Compound, Space group, Method, Remark, Result
AlSnTi2, P6_3/mmc, rSCAN, doubtful: it includes the strain energy of another functional's geometry, ΔH_f -0.17 eV atom⁻¹
AlAs3La2, P-6m2, DFT-PBE, -, average DOS within approximately ±0.2 eV of the Fermi level 0.441 states/eV per atom
La4MnOS6, P6_3mc, DFT-r2SCAN, not the ground state, largest on-site spin moment 4.270 Bohr magnetons
V6PtSi, Pm-3, DFT-PBEsol, doubtful: it includes the strain energy of another functional's geometry, ΔH_f -0.46 eV atom⁻¹